Computed values

Formula, Space group, System, Functional, Remark, γ_surf [J/m^2], experiment
Zr2Mo2C3, R3m, "(11-20) surface, 4.7 Å film", r²SCAN, -, 2.51, -
FeCo2Al3, #123, "(101)-oriented surface, 5.4 Å film", PET-OMat-S (machine-learned potential), -, 2.40, -
SrIn2N2, P63/mmc, "(11-20) surface, 3.5 Å film", r²SCAN+D3(BJ)+SOC, -, 0.99, -
V3Mn2Co, #123, "(110)-oriented surface, 4.0 Å film", r²SCAN, doubtful: it includes the strain energy of another functional's geometry, 2.74, -
Ru2CuAl3, Cmmm, "(010) surface, 18.7 Å film", MACE-MPA-0 (machine-learned potential), -, 1.92, -
BeCdZnTe3, #156, "(11-20)-oriented surface, 6.4 Å film", PBEsol, -, 0.30, -
Be3ZnCd2Se3Te3, #157, "(10-10)-oriented surface, 6.1 Å film", PET-MAD-S 1.6+D3(BJ) (machine-learned potential), -, 0.48, -
WCo2Ni, #139, "(100)-oriented surface, 9.0 Å film", r²SCAN+rVV10, -, 3.79, -
HfPd3Al2, P-3m1, "(10-10) surface, 3.8 Å film", HSE06, doubtful: it includes the strain energy of another functional's geometry, 1.77, -
Au4In2Sb, #166, "(11-20)-oriented surface, 7.2 Å film", r²SCAN, -, 0.52, -
TaMo2, #123, "(110)-oriented surface, 9.0 Å film", PBEsol, -, 3.06, -
Sc3Zn4Al2, C2/m, "(010) surface, 6.5 Å film", PET-OMAD-S (machine-learned potential), -, 1.51, -
CoO, #186, "(10-10)-oriented surface, 9.3 Å film", r²SCAN, not the ground state; doubtful: it includes the strain energy of another functional's geometry, -0.43, -
Y2PdGe, #11, "(110)-oriented surface, 10.0 Å film", PBEsol, -, 1.62, -
bcc Au, -, "(311)-oriented surface, 12.2 Å film", HSE06, doubtful: it includes the strain energy of another functional's geometry, 0.83, "Au (fcc, Fm-3m): mean surface energy 1.4 J/m² (solid surface tension)"
Li2Ba2PSb, #187, "(11-20)-oriented surface, 9.4 Å film", PET-OMat-S (machine-learned potential), -, 0.54, -
SrRh2SiGe, #129, "(110)-oriented surface, 6.3 Å film", r²SCAN, -, 1.15, -
V3Cr2, #139, "(001)-oriented surface, 21.8 Å film", HSE06, doubtful: it includes the strain energy of another functional's geometry, 2.58, -
CaAuIn, #62, "(100)-oriented surface, 7.3 Å film", PBEsol, -, 0.93, -
Zr3CuAl3Si2, #189, "(10-10)-oriented surface, 17.4 Å film", LDA, doubtful: it includes the strain energy of another functional's geometry, 2.00, -
Y5IrZn4, #123, "(110)-oriented surface, 9.9 Å film", LDA, doubtful: it includes the strain energy of another functional's geometry, 1.46, -
Au5Ag2, #15, "(110)-oriented surface, 9.3 Å film", HISS, doubtful: it includes the strain energy of another functional's geometry, 1.00, -
K2CdSbH, #11, "(100)-oriented surface, 7.1 Å film", HSE06, -, 0.14, -
Fe3Pt2Ni, #123, "(110)-oriented surface, 7.5 Å film", HISS, doubtful: it includes the strain energy of another functional's geometry, 1.87, -
TaNb6, #139, "(100)-oriented surface, 8.2 Å film", SevenNet-0 (machine-learned potential), -, 2.63, -
CaMgGa3, #119, "(100)-oriented surface, 8.5 Å film", r²SCAN-L, doubtful: it includes the strain energy of another functional's geometry, 0.87, -
monoclinic fergusonite LuNbO4, -, "(010)-oriented surface, 5.4 Å film", PBEsol, -, 1.33, -
Ca2AgAuAs2, #187, "(11-20)-oriented surface, 8.8 Å film", r²SCAN+SOC, doubtful: it includes the strain energy of another functional's geometry, 0.88, -
TiNb4Ge3, #140, "(101)-oriented surface, 4.5 Å film", PBEsol, -, 2.05, -
CrPtNi3, C2/m, "(100) surface, 12.7 Å film", HSE06, doubtful: it includes the strain energy of another functional's geometry, 1.92, -
Ru, #166, "(11-20)-oriented surface, 6.7 Å film", AM05, doubtful: it includes the strain energy of another functional's geometry, 3.70, -
InAlAsSb, #31, "(100)-oriented surface, 19.5 Å film", PBEsol, -, 0.52, -